According to PBE, HZO(110) surface (I4$_{1}$/a) (film thickness 7.1 Å) has an ionization potential of 5.7 eV.